First-principles data

CCSD(T)//ωB97X-D3(BJ) run on the gas-phase dissociative electron attachment e⁻ + MeCN → CN + CH3⁻, parent molecule: acetonitrile (remark: not checked against measurements) finished: minimum energy thermochemically required for the reaction at 0 K = 5.15 eV
LDA on PBEsol geometries run on cubic TaC (space group Fm3̄m), randomly distributed Ru_Ta substitutional defects, 2.9 defects per 100 lattice sites, i.e. 6% of the Ta sublattice finished: g(EF), electronic density of states per atom at the Fermi level = 0.30 states/(eV atom)
r2SCAN ΔSCF run on a-InGaZnO₄ (low density, 5.24 g/cc), In atom (with a share of the trapped electrons; neighbours O at 2.20 and 2.57 Å; nearest metal In at 3.46 Å; 2.91 Å from the defect) at interstitial H (charge -1; as a hydroxyl; nearest metals Zn at 2.4 Å, Zn at 2.4 Å, Ga at 2.6 Å, In at 2.9 Å and In at 3.5 Å) (remark: not checked against measurements; a learned potential made the glass; it may ionize in a larger cell; metals trap two of the electrons, and in HSE06 such forms are almost never as stable as charge +1; without the cell's charged background, about 0.2 eV higher per unit of positive charge) finished: ΔBE(In 3d) relative to the In mean in the defect-free film = -0.61 eV
transition-state theory on r2SCAN+rVV10 run on amorphous Si₃N₄, surface groups: 4.3 NH₂/nm² + 4.3 NH/nm², reaction [C4H10N]H* + Ru(EtCp)2 → [C4H10N]Ru(EtCp)* + EtCpH (Ru(EtCp)2 = bis(ethylcyclopentadienyl)ruthenium) at a full inhibitor layer of butylamine (bound by BuNH2 → C4H11N*; 1.7 per nm²), less one molecule per cell,, 10 Pa gas pressure, 1.16 nm² cell (remark: not checked against measurements; from a constrained structure, not a true saddle; its edge-sharing tetrahedra may be unusually reactive; one patch of a glass that a learned potential made; the slab has a lower form; with estimated vibrations) finished: log10(A / s⁻¹) for the reaction from the adsorbed state at 250 °C = 12.9, log10[k(250 °C)/s⁻¹] for the adsorbed precursor state reacting = -32.8
rev-vdW-DF2//r2SCAN+rVV10 run on a-SiO₂ with a surface OH coverage of 4.1 per nm², MoO2Cl2 adsorbed on a full inhibitor layer of bis(dimethylamino)dimethylsilane (bound by SiMe2(NMe2)2 + H* → SiC4H12N* + C2H7N; 2.1 per nm²), 1.45 nm² periodic slab model (remark: not checked against measurements; one patch of a glass that a learned potential made; the slab has a lower form) finished: molecular adsorption energy (negative if bound) = -0.75 eV
rev-vdW-DF2 run on the reaction SiF3I* → SiF3* + I* on Si-terminated hexagonal MoSi2(10-11) (remark: this method missed its lab check) finished: transition-state energy relative to the adsorbed reactant = 0.38 eV, saddle-point energy with respect to the gaseous reactant = 0.02 eV
LDA run on oxygen-deficient Sc-doped rutile TiO₂ (2 Ti-site Sc and 1 O vacancy in 8 f.u.), Imm2 configuration, lowest in energy of those found, (110) film with biaxial strain η = +2% (remark: not checked against measurements; for one orientation of the dopants) finished: calculated band gap = 2.1 eV
r²SCAN run on monoclinic HfO2 (space group P21/c), interstitial Ru, net spin 0 μB at charge 0 and 1 μB at charge -1, in a metastable form at charge -1 (remark: one charge is never the lowest (negative U); from an extrapolated curve; such barriers missed their lab check, and real ones can be far lower) finished: electron capture barrier Eb (classical, CCD, initial charge state q = 0) = 0.11 eV, Marcus barrier height for electron trapping at the defect with charge 0 = 0.11 eV